- cubic Y₂O₃ [Ia3̄, no. 206], (F_O + N_O) complex, charge -1, spin 1/2, about C1 symmetry, nucleus: Y with 6 O at 2.24 to 2.38 Å, 3.82 Å from the atom with the most spin: HSE06 (remark: hardly checked against measurements for such a metal; this charge is never the stable one; the orbital term is left out, and may be large; the isotropic part lacks core polarization) isotropic ⁸⁹Y hyperfine coupling a -24.7 MHz, axial ⁸⁹Y hyperfine coupling b (A∥ = a + 2b) -2.84 MHz